Simulation summary

formula & symmetry & theory & hole density-of-states effective mass (HSE06) [m_e] \\
\hline
Ga2GeTe & I-42d, No. 122 & HSE06 with spin-orbit coupling where it matters, at 300 K & 0.28 \\
Mg2HgZnSe4 & I-42m, No. 121 & HSE06 with spin-orbit coupling where it matters, at 300 K & 1.07 \\
rock-salt CaTe & Fm-3m & HSE06 with spin-orbit coupling where it matters, at 300 K & 0.67 \\
sulvanite Cu3NbTe4 & - & HSE06 with spin-orbit coupling where it matters, at 300 K & 0.72 \\
CuZn2AlSe4 & I-42m, No. 121 & HSE06 with spin-orbit coupling where it matters, at 300 K & 0.75 \\
ReAlGe & I4mm, No. 107 & HSE06 with spin-orbit coupling where it matters, at 300 K & 0.52 \\
ZnInAsTe & R3m, No. 160 & HSE06 with spin-orbit coupling where it matters, at 300 K & 0.63 \\
HfZr2N4 & Cmcm, No. 63 & HSE06 with spin-orbit coupling where it matters, at 300 K & 1.05 \\
Cd2SeS & P3m1 & HSE06 with spin-orbit coupling where it matters, at 300 K & 0.67 \\
stannite Cu2CdSiTe4 & I-42m, No. 121 & HSE06 with spin-orbit coupling where it matters, at 300 K & 0.60 \\
Zn2SnSiN4 & Pmn2_1, No. 31 & HSE06 with spin-orbit coupling where it matters, at 300 K & 2.54 \\
Cu2ZnSnS4 & Pmn21 & HSE06 with spin-orbit coupling where it matters, at 300 K & 1.11 \\